First-principles data

Within PET-OMat-S (machine-learned potential), hexagonal Au<sub>2</sub>Sb<sub>3</sub> [P6<sub>3</sub>/mmc] is found to have an enthalpy of formation of 0.00 eV atom⁻¹.

rhombohedral PbLaBiZrO<sub>6</sub> [R3] was studied in DFT-r2SCAN, where its enthalpy of formation equals -2.60 eV atom⁻¹.

CuAg [P21/m] was studied in optB88-vdW (remark: doubtful: it includes the strain energy of another functional's geometry), where its enthalpy of formation equals 0.11 eV atom⁻¹.

cubic Ba<sub>2</sub>SrIrO<sub>6</sub> [Fm-3m] was studied in MS2 (remark: doubtful: it includes the strain energy of another functional's geometry), where its enthalpy of formation equals -2.20 eV atom⁻¹.

Within r²SCAN+rVV10, CaSnCl4 [C2/m] is found to have an enthalpy of formation of -1.93 eV atom⁻¹.

cubic CoCu<sub>3</sub> [Pm-3m] was studied in DFT-PBEsol, where its enthalpy of formation equals 0.19 eV atom⁻¹.

Within rSCAN, orthorhombic ordered Sn<sub>0.25</sub>Ge<sub>0.125</sub>Si<sub>0.625</sub> [Amm2] (remark: doubtful: it includes the strain energy of another functional's geometry) is found to have an enthalpy of formation of 0.13 eV atom⁻¹.

tetragonal RhCo<sub>3</sub>Ni<sub>2</sub>Cu<sub>6</sub> [I4/mmm] was studied in DFT-PBEsol, where its enthalpy of formation equals 0.16 eV atom⁻¹.

tetragonal Tl<sub>2</sub>GeClBr<sub>5</sub> [I4mm] was studied in DFT-r2SCAN, where its enthalpy of formation equals -0.93 eV atom⁻¹.

Within RPA@r²SCAN, cubic YCuO<sub>3</sub> [Pm-3m] (remark: doubtful: it includes the strain energy of another functional's geometry) is found to have an enthalpy of formation of -1.99 eV atom⁻¹.

Within DFT (LDA), monoclinic Ge<sub>2</sub>RhSe<sub>2</sub>Te<sub>2</sub> [C2/m] (remark: doubtful: it includes the strain energy of another functional's geometry) is found to have an enthalpy of formation of -0.25 eV atom⁻¹.

Ta5WCo4 [P4/mmm] was studied in DFT-r2SCAN (remark: doubtful: a missing or small moment may come from starting with too little spin, or none), where its enthalpy of formation equals 0.03 eV atom⁻¹.

Within DFT-PBEsol, tetragonal W<sub>6</sub>PtCu [P4/mmm] is found to have an enthalpy of formation of 0.14 eV atom⁻¹.

K2Ga2O2TeS [Pmm2] was studied in SevenNet-0 (machine-learned potential), where its enthalpy of formation equals -1.16 eV atom⁻¹.

Within DFT (LDA), trigonal Na<sub>3</sub>BiAs<sub>6</sub>Se<sub>12</sub> [P-3] (remark: doubtful: it includes the strain energy of another functional's geometry) is found to have an enthalpy of formation of -0.28 eV atom⁻¹.

Within rev-vdW-DF2, trigonal ZrS<sub>2</sub>O<sub>6</sub> [P-3m1] is found to have an enthalpy of formation of -2.06 eV atom⁻¹.

Within PET-OMat-S (machine-learned potential), tetragonal NbTa<sub>8</sub> [I4/mmm] is found to have an enthalpy of formation of 0.00 eV atom⁻¹.

cubic Pd<sub>7</sub>Sb [Fm-3m] was studied in PET-OMat-S (machine-learned potential), where its enthalpy of formation equals -0.24 eV atom⁻¹.

Within DFT-PBEsol, tetragonal Sc<sub>4</sub>CPb<sub>2</sub> [I4/mmm] is found to have an enthalpy of formation of -0.68 eV atom⁻¹.

Within MS-PBEl, hexagonal Zr<sub>2</sub>NiAs<sub>2</sub> [P6<sub>3</sub>/mmc] is found to have an enthalpy of formation of -1.09 eV atom⁻¹.

Within r²SCAN+D3(BJ), triclinic Y<sub>4</sub>Bi<sub>2</sub>Se<sub>9</sub> [P-1] is found to have an enthalpy of formation of -1.58 eV atom⁻¹.

γ-MoNi<sub>3</sub> was studied in SevenNet-0 (machine-learned potential), where its enthalpy of formation equals -0.16 eV atom⁻¹.

Within PET-OMAD-S (machine-learned potential), Cu4Ge2Se3S3 [Pm] is found to have an enthalpy of formation of -0.18 eV atom⁻¹.

Within DFT-HSE06, orthorhombic Zr<sub>2</sub>Ag<sub>2</sub>Tl<sub>3</sub>Sn [Fmmm] is found to have an enthalpy of formation of -0.12 eV atom⁻¹.

monoclinic Mg<sub>2</sub>Cd<sub>5</sub>STe<sub>6</sub> [Cm] was studied in DFT-HSE06, where its enthalpy of formation equals -0.73 eV atom⁻¹.

tetragonal AgGa<sub>2</sub>PSe<sub>2</sub> [I-4m2] was studied in r²SCAN+rVV10 (remark: doubtful: it includes the strain energy of another functional's geometry), where its enthalpy of formation equals -0.49 eV atom⁻¹.

Within MACE-MPA-0 (machine-learned potential), tetragonal Co<sub>5</sub>Ir [P4/mmm] is found to have an enthalpy of formation of 0.06 eV atom⁻¹.

cubic SrCaFeGeO<sub>6</sub> [F-43m] was studied in DFT-PBEsol, where its enthalpy of formation equals -2.17 eV atom⁻¹.

rhombohedral PbSnZn<sub>2</sub>S<sub>4</sub> [R3m] was studied in DFT-PBEsol, where its enthalpy of formation equals -0.47 eV atom⁻¹.

rhombohedral Sc<sub>4</sub>NiZnAlGa [R3m] was studied in DFT-PBEsol, where its enthalpy of formation equals -0.50 eV atom⁻¹.

Within r²SCAN+rVV10, orthorhombic Ti<sub>5</sub>Ni<sub>6</sub>Cu [Immm] is found to have an enthalpy of formation of -0.33 eV atom⁻¹.

Within DFT-PBEsol, tetragonal MnAl<sub>2</sub>B<sub>2</sub> [P4/mbm] is found to have an enthalpy of formation of -0.17 eV atom⁻¹.